1. O-vacancy defect near the HfO₂(100) (orthorhombic)/SiO₂ (amorphous) interface, 0.4 Å from interface 2 on the orthorhombic HfO₂ side, site coordinated by 2 Hf: HISS (remark: one site in one model; shallow levels aren't counted) lowest-energy charge state with the Fermi level at the valence-band maximum of orthorhombic HfO₂ 2 e, stable charge q for EF at the CBM of orthorhombic HfO₂ -2 e